Simulation summary

formula & space group & system & theory & remark & result & measured \\
\hline
SnCu$_3$ & P6$_3$/mmc & (0001)-oriented surface, film 4.2 angstroms in thickness & GGA-PBEsol & - & surface energy 1.1 J/m² & - \\
Ge$_3$N$_4$ & - & (0001) slab, around 8 angstroms thick, outermost nitrogen swapped out for phosphorus & GGA-PBE & - & mean distance to the nearest neighbour 1.840 Å; height between the outermost atoms 8.661 Å; distance from a replaced site to the nearest atom of the rest of the film 2.362 Å & - \\
Mg$_5$S$_3$Se$_2$ & R3m & (11$\bar{2}$0)-oriented surface, film 8.2 angstroms in thickness & GGA-PBEsol & - & electron affinity 3.4 eV & - \\
ZnMg$_3$O$_4$ & - & (100) slab, around 8 angstroms thick, outermost magnesium swapped out for copper & GGA-PBE & - & density of states within about 0.2 eV of the Fermi level 0.374 states/eV per atom; spin polarisation near the Fermi level -11.45 %; largest spin moment on one atom 0.120 μB & - \\
Sn$_8$AuPd & C222 & (0 1 0)-oriented surface, film 11.5 angstroms in thickness & vdW-DF-cx & - & density of states within about 0.2 eV of the Fermi level 0.433 states/eV per atom & - \\
Hf$_3$GeO$_8$ & P$\bar{4}$3m & neutral hafnium vacancy, 24 atoms per supercell & GGA-PBE & - & mean outward shift of the defect site's first shell of neighbours 0.154 Å; largest shift of a host atom 0.213 Å & - \\
PbSiC$_2$ & P6$_3$mc & (11$\bar{2}$0)-oriented surface, film 6.8 angstroms in thickness & GGA-PBE & - & mean distance to the nearest neighbour 1.822 Å; distance between the film's outermost nuclei 6.713 Å; shortest distance between two atoms 1.380 Å & - \\
TiCs$_4$GeCl$_{12}$ & R$\bar{3}$m & neutral chlorine vacancy (next to 1 Ti), 36-atom supercell, referenced to the pure elements & SevenNet-l3i5 (machine-learned potential) & - & formation energy 1.5 eV & - \\
In$_2$CS & R3m & - & GGA-PBEsol & doubtful & shear modulus (Hill average) 30.38 GPa; Young's modulus (Hill average) 80.35 GPa; elastic constant C11 139.1 GPa; elastic constant C12 62.76 GPa; elastic constant C13 36.12 GPa; elastic constant C33 133.8 GPa & - \\
NiFeB$_2$ & P2$_1$/m & (0 1 0)-oriented surface, film 4.5 angstroms in thickness & GGA-PBEsol & doubtful & surface energy 3.3 J/m² & - \\
In$_2$S$_2$Se & C2 & - & HSE03 & - & calculated band gap 0.5 eV & - \\
LiH$_2$N & C2 & sulfur replacing nitrogen, 1 in every 8 substituted & PBE0@PBE & doubtful & calculated widest gap near the Fermi level 2.681 eV & - \\
SnHf$_3$Se$_2$S$_6$ & C2/m & freestanding sheet, layer number N = 1 & GGA-PBE & - & electron affinity 6.3 eV & - \\
insoluble anhydrite (CaSO$_4$) & - & (1 0 0)-oriented surface, film 7.0 angstroms in thickness & r²SCAN & - & surface energy 0.3 J/m² & - \\
TiWO$_4$ & Pnc2 & neutral oxygen vacancy (next to 1 Ti and 2 W), 24 atoms per supercell & GGA-PBEsol & - & mean outward shift of the defect site's first shell of neighbours -0.115 Å; largest shift of a host atom 0.299 Å & - \\
hexagonal La2O3 & P-3m1 & - & PBE+D3 & - & calculated band gap 3.9 eV & band gap 5.4 eV \\